{"compound": "N6 Y5 Zr1", "space_group": "C2/m, #12", "method": "r²SCAN+rVV10", "work of adhesion to Cu(001) (r2SCAN+rVV10) [J m-2]": 1.96}